formula; space group; system; method; remark; result
tetragonal Sc₂Ni₉Ga; P4/mmm; zinc dopant on a nickel site (Zn_Ni) (site 3 of 4), 1 in 36; PBEsol; -; energy of substitution -0.26 eV
CuAl2-type dichromium boride; -; (101) surface, 9.8 Å film; MVS; -; average DOS within approximately ±0.2 eV of the Fermi level 0.980 states/eV per atom
tetragonal Sr₂Au₄ZnGe₃; P4̄m2; neutral carbon interstitial defect (Cᵢ), 30-atom cell; PBEsol; -; average DOS within approximately ±0.4 eV of the Fermi level 0.389 states/eV per atom
orthorhombic Ba₂PdCu₃Sb₄; C222; tin dopant on an antimony site (Sn_Sb) (site 2 of 3), 1 in 12; PET-OMat-S (machine-learned potential); -; energy of substitution 0.02 eV
monoclinic LaYFe₂CGe₂; Cm; -; PET-OMat-S (machine-learned potential); -; lowest Γ-point phonon frequency excluding acoustic modes (imaginary reported as negative) 100.5 1/cm
orthorhombic HfCoSi; Pnma; -; r²SCAN; -; average DOS within approximately ±0.4 eV of the Fermi level 0.642 states/eV per atom
tetragonal ZrCo₂As₂; P4/nmm; (100) surface, 5.9 Å film; r²SCAN; doubtful: it includes the strain energy of another functional's geometry; γ_surf 1.16 J/m2
monoclinic Ba₂Zn₂PAsO; Cm; -; r²SCAN; -; electron effective mass 0.31 m_0
orthorhombic chrome carbide (Cr₃C₂); Cmcm; manganese dopant on a chromium site (Mn_Cr) (site 1 of 2), 1 in 18; PET-OMat-S (machine-learned potential); -; energy of substitution 0.11 eV
tetragonal Cd₂Hg₂SeTe₃; P4̄m2; -; r²SCAN; -; theoretical electronic gap between occupied and empty levels 0.111 eV
monoclinic Mo₂Rh₂Pt₅; C2/m; -; optB88-vdW; doubtful: it includes the strain energy of another functional's geometry; formation energy from the elements -0.26 eV/atom
rhombohedral PtNiF₂; R3̄m; (112̄0) surface, 7.0 Å film; HSE12; -; net spin moment 0.68 μB per atom